| formula | case | method | remark | result |
|---|---|---|---|---|
| splitting of RhCl(OH)⁺ in vacuum into neutral RhCl and the OH cation | - | ωB97M-V//ωB97X-D3(BJ) | not checked against measurements | dissociation energy at 0 K 6.09 eV |
| wurtzite AlN:Ge with 12.5% cation-site substitution and 4.17% of cation sites vacant for charge compensation | σ = 0, Al<sub>40</sub>Ge<sub>6</sub>N<sub>48</sub> SQS (one configuration), homogeneous P reversal, wurtzite → h-BN-like → inverted wurtzite | r2SCAN+rVV10 | - | volume per cation site (at the transition state) 19.58 Å³; c/a ratio (at the transition state) 1.274; theoretical band gap (at the transition state) 3.0 eV |
| the reaction cyclo[CH(SiCl3)CHCHCHCH]* → cyclo[CH(SiCl2)CHCHCHCH]* + Cl* on Co/Si-terminated CoSi2(110) | - | harmonic transition-state theory on RPBE//rev-vdW-DF2 | - | log10 of the forward rate constant in s⁻¹ (200 °C) -0.4; log10 of the forward rate constant in s⁻¹ (300 °C) 1.8; log10 of the forward rate constant in s⁻¹ (400 °C) 3.2; log10 of the backward rate constant in s⁻¹ (300 °C, per site at unit coverages) -2.3; log10 of the reaction probability per collision from the gas (300 °C) -18.4 |
| clean Si(001)-2×1 with one P atom just underneath the site | reaction SiH2Cl2(g) → SiHCl2* + H* (dissociative adsorption) at the two atoms of one dimer (bare Si and bare Si), periodic surface cell, 2.36 nm² | transition-state theory on RPBE//r2SCAN+rVV10 | r2SCAN+rVV10 missed its lab check on barriers | log10 of the rate of crossing the barrier in s⁻¹ (from the gas at 1 Torr, per free site, 400 °C) -2.9; log10 of the rate of crossing the barrier in s⁻¹ (from the gas at 1 Torr, per free site, 600 °C) -1.9; log10 of the rate of crossing the barrier in s⁻¹ (from the gas at 1 Torr, per free site, 800 °C) -1.3; log10 of the rate of crossing the barrier in s⁻¹ (from the gas at 1 Torr, per free site, 1000 °C) -0.8 |